Computed values

reaction Cu(dmap)2* + H* → Cu(dmap)* + Hdmap* on Al-terminated θ-CuAl2(001), Hdmap: 1-dimethylamino-2-propanol, dmap: 1-dimethylamino-2-propoxide / rev-vdW-DF2 / Cu-O distance in the transition state (breaking bond) 2.75 Å / magnitude of the transition state's imaginary frequency (rigid slab) 1240 cm-1 / net Bader charge on the adsorbate in the transition state -1.95 e / zero-point correction to the forward barrier -0.04 eV